First-principles data

When C_O-H complex near the a-Al$_{2}$O$_{3}$/a-InGaZn$_{4}$O$_{7}$ interface (depth in a-InGaZn$_{4}$O$_{7}$ = 1.9 Å, relative to interface 1) is calculated with r2SCAN (remark: one site in one model; includes a wider rearrangement of the stack; an unsure charge correction; the passivant doesn't stay bonded at the defect; not checked against measurements), the binding energy (positive if bound) relative to interstitial H 6.9 Å into the amorphous InGaZn4O7 (Fermi level at the VBM of amorphous InGaZn4O7) is -0.84 eV, the binding energy (positive if bound) relative to interstitial H 6.9 Å into the amorphous InGaZn4O7 (Fermi level at mid-gap of amorphous InGaZn4O7) is -0.84 eV and the binding energy (positive if bound) relative to interstitial H 6.9 Å into the amorphous InGaZn4O7 (Fermi level at the CBM of amorphous InGaZn4O7) is -0.84 eV.